{"compound": "Ag1 Co7", "space_group": "Fm-3m", "method": "r2SCAN+rVV10", "total magnetic moment per atom [μB per atom]": 1.6}
{"compound": "Al1 Mn4 W1", "space_group": "F-43m", "method": "vdW-DF-cx", "remark": "doubtful", "total magnetic moment per atom [μB per atom]": 0.2}
{"compound": "Mo3 Ni2 O8", "space_group": "P6_3mc", "system": "+1% (0001) biaxial strain", "method": "r²SCAN", "remark": "doubtful: this method may have relaxed the cell to another structure than the given one", "total magnetic moment per atom [μB per atom]": 0.3}
{"compound": "Ba1 Ni1 O2", "space_group": "P3_121", "system": "magnetic moments in a 120° arrangement", "method": "LDA+U", "total magnetic moment per atom [μB per atom]": 0.0}
{"compound": "Co3 Ni3 Pd2", "space_group": "Pmmm", "method": "HSE06", "total magnetic moment per atom [μB per atom]": 1.2}
{"compound": "Ni7 Sn1", "space_group": "Fm-3m", "method": "PBEsol", "remark": "doubtful: a reported test of magnetic order or of stability may not show what is said of it", "total magnetic moment per atom [μB per atom]": 0.3}
{"compound": "Ni2SiO4", "space_group": "Fd-3m", "system": "+3% biaxial strain in the (001) plane", "method": "r²SCAN", "total magnetic moment per atom [μB per atom]": 0.6}
{"compound": "Fe1 Mn1 Pd2", "space_group": "I4/mmm", "method": "HSE06", "remark": "not the ground state", "total magnetic moment per atom [μB per atom]": 2.1}
{"compound": "Cd3 Fe2 Y4", "space_group": "P2/m", "system": "ferromagnetic configuration", "method": "r²SCAN", "total magnetic moment per atom [μB per atom]": 0.3}
{"compound": "CrAs2", "space_group": "Pnn2", "system": "at 2.5 GPa", "method": "PBEsol", "total magnetic moment per atom [μB per atom]": 0.0}
{"compound": "Li1 Se2 Tm1", "space_group": "R-3m", "method": "HSE06", "total magnetic moment per atom [μB per atom]": 0.5}
{"compound": "CrMn2I6", "space_group": "C2/m", "system": "+1% biaxial strain in the (001) plane", "method": "HSE03", "total magnetic moment per atom [μB per atom]": 1.6}
{"compound": "Ag3 Cr1 Te4", "space_group": "Imm2", "method": "r²SCAN", "total magnetic moment per atom [μB per atom]": 0.3}
{"compound": "Mo2 Se2 Te4 V1", "space_group": "P3m1", "system": "-1% (0001) biaxial strain", "method": "rev-vdW-DF2", "total magnetic moment per atom [μB per atom]": 0.1}
{"compound": "Cr1 H6 K2 Li1", "space_group": "P-3m1", "method": "HSE06", "total magnetic moment per atom [μB per atom]": 0.3}
{"compound": "Bi1 F5 Ni1", "space_group": "C2/c", "system": "UUDD spin arrangement", "method": "PBEsol", "total magnetic moment per atom [μB per atom]": 0.0}
{"compound": "MoFe5", "space_group": "P-62m", "method": "PBEsol+SOC", "total magnetic moment per atom [μB per atom]": 0.1}
{"compound": "Co2 Sc3 Zn1", "space_group": "P4/mmm", "method": "PBEsol+SOC", "total magnetic moment per atom [μB per atom]": 0.0}
{"compound": "GdAgOSe", "space_group": "P4/nmm", "method": "PBEsol", "total magnetic moment per atom [μB per atom]": 1.8}
{"compound": "Cs2RbMnO4", "space_group": "Imm2", "system": "spins up-up-down", "method": "PBEsol+U", "total magnetic moment per atom [μB per atom]": 0.1}
{"compound": "Lu1 Ni2", "space_group": "Fd-3m", "system": "cell parameters taken from ScNi2", "method": "HSE06", "total magnetic moment per atom [μB per atom]": 0.0}
{"compound": "Co1 Ge1 La1", "space_group": "P4/nmm", "system": "-2.25% (001) biaxial strain, out-of-plane dimension fixed", "method": "r²SCAN", "remark": "doubtful: it relaxed to a cell whose proportions differ from the given one's by over 8%", "total magnetic moment per atom [μB per atom]": 0.3}
{"compound": "V6GeGa", "space_group": "Pm-3", "system": "at 6 GPa", "method": "AM05", "total magnetic moment per atom [μB per atom]": 0.0}
{"compound": "Ag2 Pt1 Ti1", "space_group": "P4/mmm", "method": "PBEsol", "total magnetic moment per atom [μB per atom]": 0.3}